Calculated properties

hybrid DFT (HSE06) predicts that orthorhombic LuAlO3 has an aa component of the lattice thermal conductivity tensor at 300 K (phonon Boltzmann equation, DFT-HSE06) of 9.78 W/mK, a phononic thermal conductivity κ_ph parallel to the crystallographic b axis at 300 K from the BTE at the HSE06 level of 11.00 W/mK, a HSE06 lattice thermal conductivity κ_lat in the c direction at 300 K from the phonon Boltzmann equation of 11.00 W/mK, a phonon mean-free-path at a normalised accumulated thermal conductivity of 0.5 at 300 K (Peierls–Boltzmann equation, HSE06) of 81.3 nm, a Tr(κ_L)/3 of the isotope-pure crystal at 300 K from the phonon Boltzmann equation with HSE06 of 10.62 W/mK and a 4ph share of the total scattering rate of heat-carrying phonons at 300 K (HSE06 phonon BTE) of 6.3 %. Experimentally, LuAlO3 (Pnma) has a thermal conductivity of 11 W/(m K) (perovskite, 298 K, undoped, average of literature values) and a thermal conductivity of 11 W/(m K) (perovskite, single crystal, 298 K, undoped, approximate average of literature data).